DFT results

Crystal & System & Method & Remark & Result \\
\hline
Si–O bond scission by HF in water for the SiH₂(OSiH₃)–OSiH₃ cluster model of hydrogen silsesquioxane (HSQ) & 3 further explicit waters, etchant at 1 mol/L, associative path & PBE0-D3(BJ)/SMD//B3LYP-D4 & this method missed its lab check & ΔG_RC relative to isolated reactants (T = 25 °C) 30.0 kJ/mol; relative Gibbs free energy of TS1 (Si-F bond forming and 2 H transfers, 25 °C, separated reactants set to zero) 50.4 kJ/mol; Gibbs energy of the addition intermediate at 25 °C measured from the isolated reactants 45.7 kJ/mol; Gibbs free energy of TS2 (Si–O bond cleavage with 2 H transfers) relative to the separated reactants at 25 °C 44.8 kJ/mol; G_rel of the product complex (25 °C, reference: infinitely separated reactants) 27.7 kJ/mol \\
scission by HF(aq) with CH3COOH(aq) of the Si–N bond in the Si(NHSiH₃)₂(OH)-NHSiH₃ cluster model of SiN_x & 3 further explicit waters, etchant at 1 mol/L, its parts already together, associative path & PBE0-D3(BJ)/SMD//B3LYP-D4 & this method missed its lab check & ΔG_RC relative to isolated reactants (T = 25 °C) 16.9 kJ/mol; ΔG_TS1 relative to the sum of the isolated reactants (Si–F bond making, T = 25 °C) 42.1 kJ/mol; Gibbs energy of the addition intermediate at 25 °C measured from the isolated reactants -3.4 kJ/mol; Gibbs energy of the Si–N cleavage transition state (TS2) at 25 °C measured from the reactants at infinite separation 0.6 kJ/mol; G_rel of the product complex (25 °C, reference: infinitely separated reactants) -29.1 kJ/mol \\
Ge-H bond scission by HF in Ge(GeH₃)(OH)₂-H (a Ge model cluster) in water & 3 further explicit waters, etchant at 1 mol/L, associative path & ωB97M-V/SMD//B3LYP-D4 & this method missed its lab check & ΔG_RC relative to isolated reactants (T = 25 °C) 21.0 kJ/mol; Gibbs energy of the addition intermediate at 25 °C measured from the isolated reactants 61.5 kJ/mol; ΔG_TS2 (Ge-H breaking + H transfer, T = 25 °C, relative to the free reactants) 119.5 kJ/mol; G_rel of the product complex (25 °C, reference: infinitely separated reactants) -18.4 kJ/mol \\
aqueous cleavage of the Hf-O bond of Hf(OH)3-OHf(OH)3 (a cluster model of HfO2) by oxalic acid & 3 further explicit waters, etchant at 1 mol/L, a path on which the metal first binds the new group & r²SCAN-D4/SMD//B3LYP-D4 & this method missed its lab check; includes the metal's uptake of water; the metal may hold too few waters; forms with a further bridge, which can be much lower, were left out & ΔG_RC relative to isolated reactants (T = 25 °C) -106.8 kJ/mol; ΔG_TS1 relative to the sum of the isolated reactants (Hf–O bond making, T = 25 °C) -93.0 kJ/mol; Gibbs free energy of the first intermediate (bond intact, new non-water ligand on the metal) relative to the separated reactants at 25 °C -123.3 kJ/mol; ΔG of TS2 vs. separated reactants (Hf–O formation, 25 °C) -89.7 kJ/mol; second-intermediate free energy referenced to the free reactants (bond not yet broken, entering group other than water bonded to the metal, 25 °C) -151.9 kJ/mol; G_rel of the product complex (25 °C, reference: infinitely separated reactants) -128.4 kJ/mol \\
H₃PO₄-induced Zr–N bond rupture in the oxidized zirconium nitride surface model Zr(OH)₃-NHZr(OH)₃ under aqueous conditions & 3 further explicit waters, etchant at 1 mol/L, a path on which the metal first binds the new group & r²SCAN-D4/SMD//B3LYP-D4 & this method missed its lab check; includes the metal's uptake of water; the metal may hold too few waters; forms with a further bridge, which can be much lower, were left out & ΔG_RC relative to isolated reactants (T = 25 °C) -151.0 kJ/mol; ΔG_TS1 relative to the sum of the isolated reactants (Zr–O bond making, T = 25 °C) -151.6 kJ/mol; G(intermediate) − G(separated reactants) at 25 °C (bond intact, new non-aqua ligand on the metal) -188.3 kJ/mol; G_rel of the product complex (25 °C, reference: infinitely separated reactants) -226.9 kJ/mol \\
the aqueous cleavage of the Ge-N bond of Ge(OH)3-NHGe(OH)3 (a cluster model of the oxidised surface of a nitride of Ge) by HF with H3O⁺ & 3 further explicit waters, etchant at 1 mol/L, its parts already together, associative path & PBE0-D3(BJ)/SMD//B3LYP-D4 & this method missed its lab check & ΔG_RC relative to isolated reactants (T = 25 °C) 1.7 kJ/mol; ΔG_TS1 relative to the sum of the isolated reactants (Ge–F bond making, T = 25 °C) 12.0 kJ/mol; Gibbs energy of the addition intermediate at 25 °C measured from the isolated reactants -31.0 kJ/mol; Gibbs energy of the Ge–N cleavage transition state (TS2) at 25 °C measured from the reactants at infinite separation -0.1 kJ/mol; G_rel of the product complex (25 °C, reference: infinitely separated reactants) -40.6 kJ/mol \\
aqueous oxidation of the Ge-Si bond of GeH-Si at a corner of a ten-atom cage cut from silicon and capped with H, as on a (111) face, with Si elsewhere (a cluster model of SiGe) by H2O2 & 3 further explicit waters, etchant at 1 mol/L, multistep oxidation & PBE0-D3(BJ)/SMD//B3LYP-D4 & this method missed its lab check & ΔG_RC relative to isolated reactants (T = 25 °C) 24.7 kJ/mol; relative Gibbs energy of the intermediate (bond unbroken, 25 °C, separated reactants = 0) 91.8 kJ/mol; Gibbs energy of the second transition state relative to the separated reactants (Ge-O forms, Ge-Si breaks, O-O breaks and 2 H transfers, 25 °C) 108.7 kJ/mol; G_rel of the product complex (25 °C, reference: infinitely separated reactants) -358.3 kJ/mol \\
aqueous reaction of water with the InN model cluster In(OH)₂(H₂O)-NH₂ that breaks the In–N bond & 3 further explicit waters, in pure water, hydrolysis & ωB97M-V/C-PCM//B3LYP-D4 & this method missed its lab check; includes the metal's uptake of water; the metal may hold too few waters & ΔG_RC relative to isolated reactants (T = 25 °C) -14.9 kJ/mol; free energy barrier to In–N bond breaking measured from the isolated reactants at 25 °C 28.4 kJ/mol; G_rel of the product complex (25 °C, reference: infinitely separated reactants) 7.7 kJ/mol \\